We ran rev-vdW-DF2//r2SCAN+rVV10 on the etch step CF4(g) → CF3 (on 1 Ir) + F (on 1 Ir) (CF4 breaking its C-F bond) on Ir(111) at zero adsorbate coverage (1.02 nm² surface cell) (remark: not checked against measurements) and found that its energy barrier from the adsorbed state is 2.09 eV, its transition-state energy vs. reactants at infinite separation is 1.95 eV, its backward reaction barrier is 2.03 eV and its highest overall barrier between any state and a later state on the energy profile is 2.09 eV.
We ran PBE0-D3(BJ)//ωB97X-D3(BJ) on gaseous SiEt2 (name: diethylsilicon) (remark: this method's mean absolute error is over its lab check's limit) and found that its EA_adiab is 0.65 eV.
We ran RPBE on rescaled r2SCAN geometries on a free-standing wire, 0.73 nm across and running along [110], of Au (Fm-3m) (periodic cell of 7 atoms, current parallel to the wire, at 300 K) (remark: not checked against measurements) and found that its ballistic conductance is 5.02 G₀, its ballistic conductance normalised to cross-sectional area is 0.892 ×10¹⁵ S/m², its ballistic conductance per unit area relative to bulk is 1.02 and its electrical conductivity normalized to the bulk value for the same constant relaxation time is 1.09.
When the reaction [C4H9S]* + W(CO)6 → [C4H9S]W(CO)5* + CO at a full inhibitor layer of butanethiol (bound by BuSH → C4H9S* + ½ H2; 5.6 per nm²) on clean TiN(100) surface (cell footprint 1.78 nm², gas pressure set to 10 Pa) is calculated with transition-state theory on optB88-vdW//r2SCAN+rVV10 (remark: not checked against measurements; from a constrained structure, not a true saddle; its electronic state is in doubt; the reference layer relaxed to a lower form; with estimated vibrations), the Arrhenius activation energy of the reaction from the adsorbed state at 250 °C is 5.18 eV and the lg(k/s⁻¹) for the reaction starting from the adsorbed state, 250 °C is -39.2.
When an O atom (neighbours Ga at 1.87 Å (which has 4 O), Zn at 1.98 Å (4 O), In at 2.14 Å (5 O), Zn at 2.31 Å (4 O)) in amorphous In-Ga-Zn-O (In:Ga:Zn = 5:1:3) (quenched structure 4, no defects, broadening of 1 eV, energy axis shifted so the ZnO peak matches experiment) is calculated with r2SCAN with a full core hole (remark: such values missed their lab check; a learned potential made the glass), the E_onset (O K-edge, σ = 0.25 Mb) is 532.26 eV, the O K-edge XAS centroid (528–548 eV) is 538.38 eV, the photon energy of the 1st of 2 absorption maxima at the oxygen K edge is 535.1 eV and the O K-edge absorption peak energy (2nd of 2 peaks) is 543.4 eV.
When a Ta atom (bonded to 5 Cl, and to 3 Ru of the surface) of intact adsorbed TaCl5 on adsorbate-free Ru (0001) facet (coverage 0.99 × 10¹⁴ cm⁻²) is calculated with RPBE ΔSCF on r2SCAN+rVV10 geometries (remark: not checked against measurements; less sure for a transition metal in a compound), the shift in Ta 4f7/2 core ionisation energy (binding energy plus adsorbate-free surface work function) relative to tantalum attached to 5 Cl in TaCl5 gas is -4.58 eV.
We ran ωB97M-V//ωB97X-D3(BJ) on the MoOCl2 + Cl⁺ + 2e⁻ channel in the electron ionization of gas-phase MoOCl3 (remark: not checked against measurements) and found that its Eth (thermochemical, 0 K) is 16.20 eV.
We ran binary-encounter-Bethe (BEB) theory on Hartree-Fock orbitals with an ωB97M-V threshold on gaseous SnH(SiH3) (name: hydrido(silyl)tin) (remark: not checked against measurements) and found that its total electron-impact ionization cross section Q_ion(10 eV) is 0.586 Å², its total electron-impact ionization cross section Q_ion(12 eV) is 1.58 Å², its total electron-impact ionization cross section Q_ion(15 eV) is 3.28 Å², its total electron-impact ionization cross section Q_ion(20 eV) is 5.82 Å², its total electron-impact ionization cross section Q_ion(30 eV) is 8.70 Å² and its total electron-impact ionization cross section Q_ion(50 eV) is 9.97 Å².
When interstitial W in zinc-blende SiGe (F-43m) (an ordered alloy, net spin 1 μB at charge +1 and 0 μB at charge 0) is calculated with HISS (remark: such values missed their lab check), the vertical emission energy for radiative capture of an electron by the defect in charge state +1 is 0.75 eV, the vertical optical ionization energy, electron to the conduction band, initial charge state 0 is 0.96 eV, the vertical PL energy, valence band hole captured by the defect at q = 0 is 0.39 eV and the vertical photoionisation energy for hole release from charge state +1 is 0.60 eV.
We ran ωB97M-V/SMD//B3LYP-D4 with 12 explicit outer waters on the ligand exchange [Pb(H2O)6]²⁺ + C3H3N2⁻ ⇄ [Pb(C3H4N2)(OH)(H2O)2]⁺ + 3 H2O in aqueous medium (ligand, in any protonation state: imidazole) (remark: this method missed its lab check; the method's mean absolute error on like measurements is 1.8 log units) and found that its log10 of the complex formation constant at 25 °C is 10.9 and its standard Gibbs free energy change for the reaction at 25 °C is -62.4 kJ/mol.
We ran CCSD(T)//ωB97X-D3(BJ) on the gas-phase ion-pair formation e⁻ + TaO2I → TaOI⁺ + O⁻ + e⁻ (remark: not checked against measurements) and found that its Eth (thermochemical, 0 K) is 13.30 eV.
When a two-atom system of uncharged Si and La in free space (lowest-lying state found, unrestricted orbitals) is calculated with scalar-relativistic r2SCAN, the number of excess majority-spin electrons at a distance of 1.4 Å is 1, the number of excess majority-spin electrons at a distance of 1.5 Å is 1, the number of excess majority-spin electrons at a distance of 1.6 Å is 1, the number of excess majority-spin electrons at a distance of 1.8 Å is 1, the number of excess majority-spin electrons at a distance of 2 Å is 1 and the number of excess majority-spin electrons at a distance of 2.2 Å is 1.